Calculated properties

r²SCAN gives In2 Pd9 V1 (space group No. 123) a number of electrons in occupied 3d states per V atom of 3.6, an occupied V 3d band centre relative to EF of -2.03 eV, a number of electrons in occupied 4d states per Pd atom of 9.3, an occupied Pd 4d band centre relative to EF of -2.72 eV, a number of electrons in occupied 5s states per In atom of 1.1 and an occupied In 5s band centre relative to EF of -5.87 eV.
r²SCAN predicts that Rh3 Si4 (space group No. 62) has a number of electrons in occupied 4d states per Rh atom of 8.4, an occupied Rh 4d band centre relative to EF of -3.85 eV, a number of electrons in occupied 3p states per Si atom of 2.6 and an occupied Si 3p band centre relative to EF of -4.80 eV.
r²SCAN gives yttrium scandium aluminum garnet (space group No. 230) a number of electrons in occupied 4d states per Y atom of 1.1, an occupied Y 4d band centre relative to the VBM of -2.36 eV, a number of electrons in occupied 3d states per Sc atom of 1.2, an occupied Sc 3d band centre relative to the VBM of -2.33 eV, a number of electrons in occupied 3p states per Al atom of 0.7 and an occupied Al 3p band centre relative to the VBM of -2.90 eV.
r²SCAN+U gives Bi1 La3 Mn8 O20 (space group No. 6) a number of electrons in occupied 5d states per La atom of 1.1, an occupied La 5d band centre relative to the VBM of -3.25 eV, a number of electrons in occupied 4f states per La atom of 0.2, an occupied La 4f band centre relative to the VBM of -2.23 eV, a number of electrons in occupied 6s states per Bi atom of 1.8 and an occupied Bi 6s band centre relative to the VBM of -7.96 eV.
r²SCAN gives HfPdGa (space group P-62c) a number of electrons in occupied 5d states per Hf atom of 2.9, an occupied Hf 5d band centre relative to EF of -2.65 eV, a number of electrons in occupied 4d states per Pd atom of 9.1, an occupied Pd 4d band centre relative to EF of -4.20 eV, a number of electrons in occupied 4s states per Ga atom of 1.1 and an occupied Ga 4s band centre relative to EF of -6.99 eV.
r²SCAN+rVV10 predicts that Bi1 Ge1 La4 N1 (space group No. 63) has a number of electrons in occupied 4p states per Ge atom of 3.1, an occupied Ge 4p band centre relative to EF of -1.60 eV, a number of electrons in occupied 6s states per Bi atom of 1.6, an occupied Bi 6s band centre relative to EF of -11.04 eV, a number of electrons in occupied 6p states per Bi atom of 3.7 and an occupied Bi 6p band centre relative to EF of -2.59 eV.
r²SCAN gives Ag1 Hg1 O4 P1 (space group No. 43) a number of electrons in occupied 4d states per Ag atom of 9.9, an occupied Ag 4d band centre relative to the VBM of -1.82 eV, a number of electrons in occupied 5d states per Hg atom of 9.9, an occupied Hg 5d band centre relative to the VBM of -6.01 eV, a number of electrons in occupied 3p states per P atom of 1.1 and an occupied P 3p band centre relative to the VBM of -6.15 eV.
r²SCAN gives Au1 Mn2 N1 Rh1 (space group No. 123) a number of electrons in occupied 2p states per N atom of 4.3 and an occupied N 2p band centre relative to EF of -5.83 eV.
r²SCAN gives SrVTeO6 (space group P312) a number of electrons in occupied 2p states per O atom of 5.0 and an occupied O 2p band centre relative to the VBM of -4.04 eV.
r²SCAN+U+rVV10 predicts that C4H8O8V (space group No. 41) has a number of electrons in occupied 2p states per O atom of 4.7 and an occupied O 2p band centre relative to the VBM of -4.48 eV.
r²SCAN gives Ba4 La1 Nb3 O12 (space group No. 42) a number of electrons in occupied 5p states per Ba atom of 5.9, an occupied Ba 5p band centre relative to EF of -14.31 eV, a number of electrons in occupied 5d states per La atom of 1.3, an occupied La 5d band centre relative to EF of -5.82 eV, a number of electrons in occupied 4f states per La atom of 0.3 and an occupied La 4f band centre relative to EF of -4.84 eV.
r²SCAN predicts that As2 Cs1 H2 O8 Sc1 (space group No. 14) has a number of electrons in occupied 5p states per Cs atom of 6.0, an occupied Cs 5p band centre relative to the VBM of -5.86 eV, a number of electrons in occupied 3d states per Sc atom of 1.1, an occupied Sc 3d band centre relative to the VBM of -2.64 eV, a number of electrons in occupied 1s states per H atom of 0.3 and an occupied H 1s band centre relative to the VBM of -6.58 eV.